{"compound": "Si (Fd-3m) with Al on 1.85% of the Si sites (9.2×10²⁰ cm⁻³)", "system": "periodic array of neutral dopants, at the undoped r2SCAN lattice, no spin-orbit coupling", "method": "LAK on r²SCAN geometries", "remark": "the same calculation in HSE06 missed its lab check", "theoretical change in the band gap on doping (between the host-like band edges) [eV]": -0.112}